- melt-quenched amorphous InGaZnO4 (quench rate 270 K/ps), O atom (of those within 4 Å) whose 1s level changes most at interstitial H (charge -1): r2SCAN ΔSCF (remark: not checked against measurements; a learned potential made the glass; without the cell's charged background, about 0.2 eV higher per unit of positive charge; some sites aren't minima in HSE06; some sites include a lasting rearrangement of the glass; most sites probably have a lower form) core-level O 1s binding-energy shift (relative to its element's mean in the defect-free film, mean over 32 sites) -0.23 eV, core-level O 1s binding-energy shift (relative to its element's mean in the defect-free film, lowest of 32 sites) -1.16 eV, core-level O 1s binding-energy shift (relative to its element's mean in the defect-free film, highest of 32 sites) 0.45 eV, core-level O 1s binding-energy shift (relative to its element's mean in the defect-free film, mean over the 3 sites where it's bonded to 1 Ga and 3 Zn) 0.12 eV, core-level O 1s binding-energy shift (relative to its element's mean in the defect-free film, mean over the 6 sites where it's bonded to 2 In and 1 Ga) -0.18 eV, core-level O 1s binding-energy shift (relative to its element's mean in the defect-free film, mean over the 3 sites where it's bonded to 1 In and 2 Ga) -0.14 eV